Calculated properties

Within r²SCAN, Ba2HfReN5 [Pnma] (remark: without LO-TO splitting) is found to have a highest-frequency Γ mode without LO–TO splitting of 1004 1/cm. Within r²SCAN, Na2BaMgI6 [P21] (remark: without LO-TO splitting) is found to have a highest-frequency Γ mode without LO–TO splitting of 214 1/cm. Ag5 F12 H2 [#12] was studied in r²SCAN (remark: without LO-TO splitting), where its highest-frequency Γ mode without LO–TO splitting equals 1750 1/cm.